DFT results

Compound & Theory & Remark & Relative energy of substitutional P, referenced to the most stable P state there [eV] & Substitutional phosphorus–molybdenum vacancy pair energy relative to the most stable phosphorus state there [eV] & Energy difference between the P interstitial or interstitialcy and the most stable state of P there [eV] \\
\hline
P migration along a Σ3 [1-10](112) symmetric tilt boundary of bcc-Mo & PBEsol & the same calculation in r2SCAN missed its lab check & 0.00 & 2.42 & 2.05 \\